{"formula": "amorphous silicon calcium oxide (Si0.87Ca0.13O1.87)", "xc": "r2SCAN+rVV10", "remark": "a learned potential made the glass", "harmonic heat capacity (100 K) [J/(g K)]": 0.273, "harmonic heat capacity (150 K) [J/(g K)]": 0.422, "harmonic heat capacity (200 K) [J/(g K)]": 0.546, "harmonic heat capacity (250 K) [J/(g K)]": 0.648, "harmonic heat capacity (300 K) [J/(g K)]": 0.733, "harmonic heat capacity (400 K) [J/(g K)]": 0.864}
{"formula": "amorphous zirconium hafnium titanium tantalum oxide (Hf/(Zr+Hf+Ti+Ta) = 0.25, Ti/(Zr+Hf+Ti+Ta) = 0.25, Ta/(Zr+Hf+Ti+Ta) = 0.06)", "xc": "r2SCAN+rVV10", "remark": "a learned potential made the glass; this method failed its lab check; its conductivities tend to be low", "Allen-Feldman thermal conductivity at 300 K [W/(m K)]": 0.925, "thermal diffusivity at 300 K [mm²/s]": 0.365}
{"formula": "amorphous Hf2Si2N2O5", "case": "S incorporated on the O site (S_O), mean value for the sites sampled", "xc": "HSE06 hybrid DFT", "remark": "this method missed its lab check in oxides; a learned potential made the glass; only 1 of 6 sites gave a value", "vertical level above valence band (charge +2 to +1) [eV]": 3.61, "vertical level below conduction band (charge +2 to +1) [eV]": 0.56, "vertical level above valence band (charge +1 to +2) [eV]": -0.16, "vertical level below conduction band (charge +1 to +2) [eV]": 4.46, "vertical level above valence band (charge 0 to +1) [eV]": 0.37, "vertical level below conduction band (charge 0 to +1) [eV]": 3.94}
{"formula": "amorphous Fe-P-Co-Ni (17 at.% P, 14 at.% Co and 7 at.% Ni, balance Fe)", "xc": "r2SCAN meta-GGA", "remark": "a learned potential made the glass; some cells are partly ordered", "density [g/cm³]": 7.43}